Calculated properties

Q: What does DD-r²SCAN give for the complex formed by arsenic at the silicon position and beryllium at the silicon position (As_Si–Be_Si) in 4H-SiC (most favourable atomic arrangement for each defect charge) (remark: not checked against measurements)?
A: The relaxation volume in charge state 0 is 1.7 Å³, the formation energy sensitivity to equibiaxial tensile strain in the (001) plane for the defect with charge 0, ∂E_form/∂ε is -34 meV/%, the minimum ∂E_form/∂ε over orientations, uniaxial tension along [100] with lateral relaxation, charge state 0 is -27 meV/% and the strain derivative of the defect formation energy for uniaxial stress along [100] (tensile strain positive), charge state 0, maximum over defect orientations is -7 meV/%.